Computed values

compound & space group & system & functional & result \\
\hline
orthorhombic AlB$_{5}$P$_{6}$ & Amm2, orthorhombic & - & LDA & volume per atom 16.4 Å³/atom \\
monoclinic InScO$_{3}$ & C2/m, monoclinic & P = 10 GPa & PBEsol & lattice constant a 11.56 Å; b-axis lattice constant 3.156 Å; cell length c 6.695 Å; density ρ 5.816 g/cm³; avg. NN distance r$_{NN}$ 2.016 Å; shortest O nearest-neighbour distance 1.949 Å \\